Computed values

Formula & Symmetry & System & Method & Result \\
\hline
BaIn2Te2 & R-3m & - & rev-vdW-DF2 & density 5.63 g/cm³; energy above competing phases 25 meV/atom \\
YPtSe & P4/nmm & - & r2SCAN+rVV10 & net moment 0.0 μB per atom \\
(S₄)(S₆)(As₄O₆)₂ & Cm & - & derived from the Bethe-Salpeter equation (on r2SCAN's bands) and from G0W0 with the Bethe-Salpeter equation (from r2SCAN) & ratio of the singlet-triplet splitting to the singlet's energy 83 % \\
Ti7MnFe16Si8 & I4mm & (112) surface & r2SCAN & surface energy 2.6 J/m² \\
ScAl₃(BO₃)₄ & R32 & - & r2SCAN+rVV10 & volume 9 Å³ per atom \\
(511) Be₇SiN₆ surface & C222 & - & r2SCAN & surface energy 1.7 J/m² \\
Na3W2O7 & Cmc21 & - & PBEsol & volume 12 Å³ per atom \\
chalcopyrite MgSnSb₂ & - & - & r2SCAN & energy of formation -0.2 eV per atom \\
Hf₂CTe & P6₃/mmc & - & r2SCAN & energy of formation -0.9 eV per atom \\
MgSnAs₈ & C222₁ & - & r2SCAN+rVV10 & energy of formation -0.1 eV per atom \\
WSeS & P6̄m2 & temperature: 300 & HSE06+D3 & lattice thermal conductivity along c at 300 K by the Boltzmann equation in HSE06 3.73 W/(m K) \\
NOF & Pnma & - & r2SCAN+rVV10 & bulk modulus 9 GPa \\